Substitutional In on the Si site in Zn₂SiO₄ phase IV was studied in the study of a defect in DD-RSH-CAM (with r2SCAN's lattice and size correction), where its donor level below the CBM (DD-RSH-CAM) equals 4.05 eV, its acceptor charge transition level (CTL) of the defect above EV in DD-RSH-CAM equals 3.06 eV and its distance of the deepest charge transition level from the closer band edge, calculated with DD-RSH-CAM equals 3.06 eV.

Within r2SCAN, Ba1 Mg2 O3 [Immm, No. 71] is found to have a volume per atom of 13.2 Å^3/atom.

Within r2SCANh, a neutral S vacancy in KNbS2 [P63/mmc] is found to have a net magnetic moment of the vacancy supercell relative to the pristine supercell of 0.00 μB.

skutterudite CoP₃ was studied in r2SCAN+rVV10, where its E_f equals -0.53 eV atom⁻¹. In experiments on CoP3 (Im-3), the formation enthalpy is -48.9 kcal/mol (298 K).

Co4 Ge1 Mn3 [R3̄m, No. 166] was studied in r2SCAN, where its mean E_vac for a set of vacancies equals 1.41 eV.

Substitutional Zr on the vanadium site in scheelite-type ScVO₄ [I4₁/a, No. 88] was studied in the study of a defect (r2SCAN, against HSE06's band edges), where its defect formation energy at mid-gap under the most favorable growth conditions equals 1.28 eV.

Within r2SCAN, TiNb4C4 [I4/m] is found to have a volume per atom of 12.3 Å^3/atom.

the Ag5 In1 Mg4(101̄10) surface [R3̄m, No. 166] was studied in PET-MAD, on structures that it relaxed and DFT didn't (remark: on (1 0 −1 10), next to Ag and Mg), where its MLIP activation barrier Ea for H₂ dissociation from the gas phase at MLIP-optimized geometries equals 0.54 eV, its ΔE‡(H₂* dissociation, MLIP//MLIP) equals 0.59 eV and its energy of the H₂ dissociation transition state, optimised and evaluated with a machine-learned interatomic potential equals 0.54 eV.

Within r2SCAN+rVV10, Se4 Ta1 [P4/mcc, No. 124] is found to have an elongation of the equilibrium crystal shape of 2.11, an equilibrium morphology flatness of 1, a largest {hkl} Wulff area fraction of 41 %, an area-averaged γ of the equilibrium crystal shape (ECS) of 0.273 J m⁻², a formation energy at a particle size of 5 nm of -0.516 eV atom⁻¹ and an equilibrium morphology sphericity of 0.87.

Bi2 O1 Sr1 Ti2 [P4/mmm, No. 123] was studied in r2SCAN, where its area-averaged γ of the equilibrium crystal shape (ECS) equals 0.64 J m⁻², its largest {hkl} Wulff area fraction equals 43 %, its equilibrium morphology flatness equals 1.55, its elongation of the equilibrium crystal shape equals 1, its equilibrium morphology sphericity equals 0.91 and its formation energy at a particle size of 5 nm equals -1.235 eV atom⁻¹.

CsNbN2 [Fd-3m] was studied in r2SCAN, where its volume per atom equals 22.0 Å^3/atom.

Within HSE06, Cd1 Ga1 Sb1 Te1 [R3m, No. 160] is found to have a calculated minimum direct band gap of 0.60 eV.

Within r2SCAN+rVV10, Cl6 Cr1 In1 [C2, No. 5] is found to have a G of 11 GPa and a Young's modulus E of 28 GPa.

Within r2SCAN, against HSE06's band edges, Ga on Sn's site in MgBeSn2P4 [I-4] is found to have a donor ionisation energy (EC − ED) of 1.79 eV, a deepest defect transition level, from the nearer of the VBM and CBM of 0.16 eV, an acceptor level position above Ev of 0.16 eV, a classical barrier for nonradiative carrier capture of 1.90 eV and a peak position of the acceptor luminescence band of 1.44 eV.

Within LDA, N6 Zr5 [C2/m, No. 12] is found to have a B0 of 236 GPa.

Within r2SCAN, the (101) surface of LuAg16B15Se32 [I-4] (remark: perhaps lowered by a distortion) is found to have a γ_surf of 0.21 J m⁻².